Within r²SCAN, B₃BeTi₂ in Imm2, orthorhombic is found to have a minimum over directions of the r2SCAN phonon-limited resistivity ρ at room temperature of 8.78 uOhm cm, a r2SCAN electrical resistivity anisotropy ratio (max/min) of 1.09, a resistivity due to phonon scattering at 77 K, calculated with Ziman's formula of 0.31 uOhm cm, a temperature coefficient of resistivity (TCR) due to electron-phonon scattering at room temperature, calculated with r2SCAN of 0.526 % per K, an electron transport lifetime τ_tr at room temperature (Drude model, r2SCAN) of 21.4 fs and an unscreened plasma frequency ω_p from the r²SCAN functional of 4.97 eV. Within optB88-vdW, Mo₄P₃Te₂ in R3m, rhombohedral is found to have a formation energy per atom of -0.46 eV atom⁻¹.